r2SCAN predicts that K2ThF6 (P-62m) has a calculated bandgap energy of 7.2 eV.

r2SCAN with spin–orbit coupling predicts that SrAu<sub>2</sub>SnSe<sub>4</sub> (strontium gold tin selenide) (No. 23) (remark: The undoped crystal's own electrons and holes change the coefficient by 10 μV/K or more up to 10¹⁸ per cm³ at 900 K, and the second set's often at heavier doping and lower temperature too. Those values hang on the gap, and on giving electrons and holes the same relaxation time. r2SCAN usually makes a gap too narrow. HSE06 gives these bands a gap of 1.28 eV) has an intrinsic a-axis conductivity normalised by the relaxation time τ at 600 K of 0.00055 ×10¹⁸ per Ω m s, an intrinsic a-axis conductivity normalised by the relaxation time τ at 900 K of 0.018 ×10¹⁸ per Ω m s, a σ<sub>bb</sub>/τ at zero doping and T = 600 K of 0.00057 ×10¹⁸ per Ω m s, a σ<sub>bb</sub>/τ at zero doping and T = 900 K of 0.020 ×10¹⁸ per Ω m s, an intrinsic σ/τ along c at 600 K of 0.00072 ×10¹⁸ per Ω m s and an intrinsic σ/τ along c at 900 K of 0.029 ×10¹⁸ per Ω m s.

r2SCAN+rVV10 gives Sr<sub>3</sub>CaSb<sub>2</sub>S (No. 71) (remark: has imaginary modes; without LO-TO splitting) a highest optical phonon frequency at Γ of 393 cm-1.

r2SCAN+U+rVV10 gives Sr<sub>2</sub>CrO<sub>3</sub>Br (No. 129) (T = 300 K) a lattice contribution to the thermal conductivity parallel to a of 5.9 W/mK and a κ<sub>L</sub>,b of 5.9 W/mK.